First-principles data

According to DFT-r2SCAN, the calcium magnesium thallium germanide CaMg$_4$Tl$_2$Ge (space group #123) has a highest vibration at Γ, without the longitudinal shift of 267 cm⁻¹, a lowest optical vibration of 39 cm⁻¹ and a frequency of Ca in step with its own copies of 102 cm⁻¹. At the DFT-r2SCAN level, the calcium mercury oxide CaHgO$_2$ (space group #166) shows a highest vibration at Γ, without the longitudinal shift of 667 cm⁻¹, a strongest Raman line between 120 and 400 cm⁻¹ of 249 cm⁻¹, a scattering efficiency of the strongest Raman line between 120 and 400 cm⁻¹ of 228.6 10⁻⁹ per cm and steradian, a scattering efficiency of all the Raman lines between 120 and 400 cm⁻¹, longitudinal ones aside of 228.6 10⁻⁹ per cm and steradian and a share of the strongest Raman line between 120 and 400 cm⁻¹ in the spectrum's area of 22 %.